Calculated properties

crystal; symmetry; case; lab value; method; remark; longitudinal wave speed c_L in a polycrystal [km/s]; isotropic aggregate V_S [km/s]; θ_D from elastic constants [K]
AuInAl; F-43m, cubic; -; -; SevenNet-0 (machine-learned potential); -; 3.209; 1.033; 125.4
rock-salt chromium mononitride; Fm-3m, cubic; -; -; LDA; "not the ground state; doubtful"; 8.481; 4.186; 698.6
Al4P3As; Cm; -; -; PBEsol; -; 7.219; 4.025; 483.4
ordered Cd0.75Hg0.25Te; P-43m, cubic; -; -; PET-OMAD-S (machine-learned potential); -; 2.995; 1.403; 144.7
rock-salt indium(III) phosphide; -; -; "InP (F-43m): transverse speed of sound = 3.1 km/s, Debye temperature = 422 K (300 K, calorimetric); InP (zincblende, F-43m): longitudinal speed of sound = 5.13 km/s (300 K)"; PET-MAD-S 1.6 (machine-learned potential); -; 4.979; 2.922; 351.2
Au3Pd; Pm-3m; on the lattice of Au3Cu; -; PET-OMAD-S (machine-learned potential); -; 3.800; 1.515; 204.4
TaW; Cmmm, orthorhombic; -; -; PBE; -; 4.418; 2.053; 267.4
CSiO4; F-43m; -; -; PBEsol; -; 11.38; 5.735; 806.4
B3PAsSb; Imm2, orthorhombic; -; -; LDA; -; 7.633; 4.823; 655.6
Na3CaBiSe4; P-43m; -; -; SevenNet-l3i5 (machine-learned potential); -; 3.190; 1.362; 143.0
K2AgGaF6; Fm-3m, cubic; cell parameters taken from K2AgInF6; -; PET-OMat-S+D3(BJ) (machine-learned potential); -; 3.106; 1.245; 160.8
LaBi; Fm-3m; -; Debye temperature = 179 K (NaCl type, calorimetric, extrapolated to 0 K); MACE-MPA-0 (machine-learned potential); -; 3.413; 2.009; 198.6
B1 lanthanum monoarsenide; -; -; -; BLYP; -; 4.410; 2.588; 270.9
L10 NiPt; P4/mmm, tetragonal; -; -; BLYP; -; 4.570; 2.307; 318.5
Al3Mn; Pm-3m, cubic; -; -; SevenNet-0 (machine-learned potential); -; 5.226; 2.100; 292.9
Al3PAs2; Imm2, orthorhombic; -; -; PBE; -; 6.324; 3.624; 424.1